Simulation summary

Q: What does TPSS give for monoclinic Sc2InAl3N6 (Cm, monoclinic) (-4.5% biaxial strain in the (001) plane)?
A: The calculated VBM–CBM gap is 1.92 eV.

Task: estimate the mBJ result for cubic CoCdCr4O8 (F-43m, cubic) (remark: not the ground state).
Answer: net magnetic moment μ 1.07 μ_B/atom

Q: What does MACE-MPA-0 (machine-learned potential) give for tetragonal Sn5OSe4 (I4/mmm, tetragonal)?
A: The volume per atom is 25.9 Å3/atom.

Task: estimate the PBEsol result for trigonal Mg2Zn2S3Se (P3m1, trigonal).
Answer: volume per atom 21.6 Å3/atom